LDA gives a (100) thin film of Ca₃Mg₂Al₇ (thickness t ≈ 14 Å (ordered-cell indices), Cd substitution at the outermost Al sites) (remark: doubtful: a label or description may not fit the structure that was computed) a DOS within ~0.2 eV of EF of 0.478 states/eV per atom.
BEEF-vdW predicts that an isolated sheet of Zr₂NbSe₆ (No. 12) (2-layer stack) has a DOS within ~0.2 eV of EF of 0.391 states/eV per atom.